DFT results

Compound  System  Theory  Remark  Result
Fe68Ti15B17 amorphous alloy (at.%)  -  DFT-r2SCAN  a learned potential made the glass  harmonic heat capacity (500 K) 0.501 J/(g K); harmonic heat capacity (600 K) 0.509 J/(g K)
amorphous Ge5S71Se24  -  r2SCAN+rVV10  a learned potential made the glass  mean Born charge (Ge) 2.35 e; mean Born charge (S) -0.20 e; mean Born charge (Se) 0.09 e
a-O55.56Na22.22Si22.22  Ti_Si  DFT-HSE06  this method failed its lab check; a learned potential made the glass; HSE06 spreads holes too much in silica  standard deviation over sites of the transition level above valence band (0/-1) 0.10 eV
amorphous C78H22 at 2.661 g/cm³  -  r2SCAN+rVV10  a learned potential made the glass; the glass is under strong stress  pressure 13.7 GPa
a-Hf0.87Lu0.13O1.16N0.52  -  r2SCAN+rVV10  a learned potential made the glass; this method failed its lab check; its conductivities tend to be low  Allen-Feldman thermal conductivity (100 K) 0.417 W/(m K); Allen-Feldman thermal conductivity (150 K) 0.560 W/(m K); Allen-Feldman thermal conductivity (200 K) 0.669 W/(m K); Allen-Feldman thermal conductivity (250 K) 0.749 W/(m K); Allen-Feldman thermal conductivity (400 K) 0.878 W/(m K); Allen-Feldman thermal conductivity (500 K) 0.919 W/(m K)
a-Ge20Sb14Se66 (at.%)  -  r2SCAN+rVV10  a learned potential made the glass; its conductivities tend to be high  Cahill-Pohl minimum thermal conductivity at 300 K 0.25 W/(m K); Cahill-Pohl minimum thermal conductivity at high temperature 0.25 W/(m K); longitudinal speed of sound 2.16 km/s; transverse speed of sound 1.15 km/s
Zr70Co30 amorphous alloy  -  DFT-r2SCAN  a learned potential made the glass  density 7.088 g/cm³; mean coordination 12.437; mean bond length 3.011 Å; formation energy -0.050 eV/atom
a-HfO2–La2O3–TiO2 (81.6 mol% HfO2, 11.7 mol% La2O3, 6.7 mol% TiO2)  -  r2SCAN+rVV10  a learned potential made the glass  Cahill-Pohl minimum thermal conductivity at 300 K 0.87 W/(m K); Cahill-Pohl minimum thermal conductivity at high temperature 0.96 W/(m K); longitudinal speed of sound 4.73 km/s; transverse speed of sound 2.44 km/s
a-C63H5Si32 (2.462 g/cm3)  -  r2SCAN+rVV10  a learned potential made the glass  harmonic heat capacity (500 K) 1.10 J/(g K); harmonic heat capacity (600 K) 1.19 J/(g K)
a-In2O3–SnO2–Ga2O3–ZnO (40.4 mol% In2O3, 42.6 mol% SnO2, 6.6 mol% Ga2O3, 10.3 mol% ZnO)  -  DFT-r2SCAN  a learned potential made the glass  static dielectric constant 15.572
a-B51C14N35 (at.%, 2.341 g/cm3)  -  r2SCAN+rVV10  a learned potential made the glass  mean Born charge (B) 1.90 e; mean Born charge (C) -1.39 e; mean Born charge (N) -2.24 e
a-O63.64La18.18Hf18.18  Zr_Hf  DFT-HSE06  this method failed its lab check; a learned potential made the glass  standard deviation over sites of the transition level above valence band (0/-1) 0.23 eV